Computed values

KNa2Sb in Fm-3m, (110) surface, thickness t = 10.9 Å; DFT (r2SCAN); specific surface energy 0.4 J m-2